Computed values

| compound | space group | case | theory | remark | calculated VBM–CBM gap [eV] |
|---|---|---|---|---|---|
| B7P2As3Sb2 | R3m | +3.6% biaxial strain in the (11-20) plane | r2SCAN meta-GGA | - | 0.24 |
| Pd1 Pt1 Ti6 | #200 | +2.25% biaxial strain in the (110) plane | HSE06 hybrid DFT | - | 0.00 |
| Sn3S2Se2Te2 | P3m1 | - | HISS | - | 0.00 |
| ordered Cd2BeS0.5Te2.5 | #156 | - | r2SCAN meta-GGA | - | 1.07 |
| Al2 N3 Sc1 | #156 | at 12 GPa | HSE06 hybrid DFT | - | 4.17 |
| Al2Ga2SnAs2Se | C2 | - | evGW0@r2SCAN | - | 1.54 |
| L12 CrPd3 | - | +4.5% shear strain between [110] and [001] | HSE06 hybrid DFT | not the ground state | 0.00 |
| ordered In0.75Al0.25Sb0.5As0.5 | #5 | at 2 GPa | DD-r2SCANH+SOC | - | 0.94 |